DFT results

| Formula | Symmetry | Theory | Average electron effective mass [m_0] |
|---|---|---|---|
| La2CoScO6 | Fm-3m | r²SCAN+U | 0.98 |
| LiMgF3 | R3c | r2SCAN | 0.62 |